Computed values

| crystal | symmetry | theory | E_mix (ref. KZnF3 and RbZnF3, both Pm-3m) [meV atom⁻¹] |
|---|---|---|---|
| RbKZn2F6 | Fm-3m | r2SCAN+D3(BJ) | 2.089 |